Simulation summary

Crystal & Space group & Theory & Result & lab value \\
\hline
CaNi$_3$O$_6$ & #12 & r2SCAN & calculated smallest direct gap 0.57 eV & - \\
matlockite (PbClF) & #129 & r2SCAN & D$_{calc}$ 7.09 g/cm^3; decomposition energy (negative if stable) -42 meV atom⁻¹; E$_{coh}$ per atom 3.70 eV/atom & density = 7.05 g/cm³ (matlockite) \\
Li$_2$TiSiO$_5$ & #2 & PBEsol & net magnetization 0.00 μB/atom & - \\
KCu$_4$Si$_2$ & #166 & r2SCAN+rVV10 & net magnetization 0.00 μB/atom & - \\
As5N2S8Cl5 & P1 & r2SCAN+D4 & volume 25.8 Å³ per atom & - \\
Eu$_2$RhPd & #11 & r2SCAN+U, with Eu²⁺ and U = 5 eV & band gap calculated using r²SCAN+U with explicit 4f electrons 0.00 eV & - \\
CaO$_6$H$_{11}$Cl & #1 & the learned potential PET-MAD, at its own relaxed structure and not DFT's & volume after relaxation with a machine learning potential 10.23 Å³ per atom; formation energy ΔE$_f$ with structures relaxed and evaluated by a machine-learned interatomic potential -1.300 eV/atom; formation energy with respect to competing phases, with relaxations and energies from the same ML interatomic potential 22 meV atom⁻¹ & - \\
β-NaFeO2-type ZnGeN$_2$ & - & r2SCAN & net magnetization 0.00 μB/atom & - \\